| Crystal | Case | Method | Remark | Result |
|---|---|---|---|---|
| W(110)/a-Al₂O₃/W(110) | O atom (bonded to 2 Al at 1.81 Å and 1 W at 2.12 Å; 2.1 Å into the amorphous Al2O3 from the electrode's outer plane) in a stack | r2SCAN | one small model of the interface; the stack has a lower, rebuilt form | Bader partial charge q of oxygen (ground state) -1.59 e; electron gain on the core-hole atom in bands within about 1 eV of the Fermi level -0.03 |
| hydroxylated wurtzite ZnO(0001) (5.6 bridging OH/nm²) | surface O atom (bonded to Zn, and to Sn of the adsorbate; accepting an H bond from O; 0.5 Å above the adsorbate-free surface's top heavy atom) beside the adsorbed product of the step O-H* + Sn(NMe2)4 → O-Sn(NMe2)3* + HNMe2, areal coverage of 0.92 per square nanometer | r2SCAN on r2SCAN+rVV10 geometries | the slab has an unscreened polarization field; the product may have lower forms | ground-state partial charge on O from Bader analysis -1.24 e; final-state Bader charge of O, including the core-hole charge -0.77 e |
| am-SiO₂ with a surface OH concentration of 4.1 per nm² | surface O atom (bonded to Si, and to Hf of the adsorbate; accepting an H bond from O; 0.4 Å below the adsorbate-free surface's top heavy atom) beside reacted Hf(NEtMe)4 (turned into C12H33HfN4 (with H from the slab, on O)), areal coverage of 0.69 per square nanometer | r2SCAN on r2SCAN+rVV10 geometries | one small patch, and a learned potential made the glass; the surface is metastable, as it has a lower form; other products may be lower | ground-state partial charge on O from Bader analysis -1.52 e; final-state Bader charge of O, including the core-hole charge -0.86 e |
| (0001)-oriented α-Al₂O₃ with its surface hydroxylated to 15.3 bridging OH per nm² | O atom (in a molecule with no bond to the surface; bonded to C; accepting 2 H bonds from O) of intact adsorbed HCOOH, areal coverage of 0.73 per square nanometer | r2SCAN on r2SCAN+rVV10 geometries | - | ground-state partial charge on O from Bader analysis -1.23 e; final-state Bader charge of O, including the core-hole charge -0.68 e; number of electrons gained by the adsorbate on core-hole formation from Bader analysis, which overestimates the charge transfer 0.10 |